Q: What does rev-vdW-DF2 give for S<sub>3</sub>SeW<sub>2</sub> (P-6m2, hexagonal) (P-6m2-type order, 20% pairs of dissimilar atoms)?
A: The total-energy difference E − E(ordered P3m1) is 0.674 meV/atom.

As measured, CaTeO3 (phase not stated) has a formation enthalpy of -1123 kJ/mol.
Q: What does PBEsol give for calcium tellurite (P2<sub>1</sub>/m, monoclinic)?
A: The formation energy per atom is -2.0 eV per atom.

Q: What does r2SCAN give for Zn2SnGeO6 (R3) (remark: doubtful)?
A: The reciprocal of the direction-averaged inverse hole effective mass is 2.502 m₀.

Q: What does rev-vdW-DF2 give for scheelite SrWO4 (I41/a) (at 5 GPa)?
A: The average volume per atom is 14 Å^3/atom.

Q: What does LDA give for C<sub>2</sub>NbTa (P-6m2, hexagonal)?
A: The ρ<sub>calc</sub> is 9.713 g cm⁻³, the ⟨d<sub>NN</sub>⟩ is 2.116 Å, the unit-cell parameter a is 3.665 Å, the c-axis lattice parameter is 4.379 Å and the mean bond length between the C site and its 4 nearest neighbours is 2.134 Å.

Task: estimate the PW91 result for Ge (P43212) (remark: doubtful: it includes the strain energy of another functional's geometry).
Answer: total energy per atom referenced to the hexagonal diamond (lonsdaleite) phase 122.0 meV/atom

As measured, unstrained AlN (wurtzite, P63mc) has a band gap of 6.2 eV (298 K).
Task: estimate the HSE06@PBE result for wurtzite aluminium nitride (+1% uniaxial strain parallel to [1-100]).
Answer: calculated direct band gap 5.459 eV

Task: estimate the LDA result for NaCl-type silver monochloride (+0.75% uniaxial strain parallel to [110]).
Answer: strain energy 0.051 meV/atom and uniaxial stress (+ tensile, − compressive) 0.091 GPa

Task: estimate the PBE result for Cu2InScO4 (P312).
Answer: m<sub>e</sub>* 0.61 m₀

Q: What does r2SCAN give for GaPb (R-3m, rhombohedral)?
A: The density of states within about 0.2 eV of the Fermi energy is 0.434 states/eV per atom and the mean Fermi velocity ⟨v<sub>F</sub>⟩ is 12.65 10⁵ m/s.

Experiment gives unstrained BN (cubic) a static permittivity of 7.1 (polycrystal, 298 K, hot-pressed compact of crystallites, infrared reflectivity oscillator analysis).
Q: What does PBEsol give for w-boron nitride (-0.75% (0001) biaxial strain)?
A: The static dielectric constant ε<sub>0</sub> is 7.

Task: estimate the PET-OMAD-S (machine-learned potential) result for GeN<sub>8</sub>Si<sub>2</sub>Zr<sub>3</sub> (Pm, monoclinic) (remark: without LO-TO splitting).
Answer: top zone-centre optical mode 927 cm⁻¹